DFT results

formula & symmetry & system & measured & theory & calculated band gap [eV] \\
\hline
Mg3SbBi & P3m1 & +1.6% biaxial strain in the (0001) plane & - & PBEsol & 0.00 \\
trigonal MgCdZn2S4 & P3m1 & -1.5% uniaxial strain along [0001] & - & PBE0@PBE & 3.53 \\
hexagonal La2O3 & P-3m1 & +3% biaxial strain in the (0001) plane, other dimensions held & unstrained La2O3 (P-3m1): band gap = 6.0 eV & GW (G0W0 from PBE) & 4.93 \\
monoclinic Mo4SSe7 & Cm & at 4 GPa & - & PBE0@PBE & 1.55 \\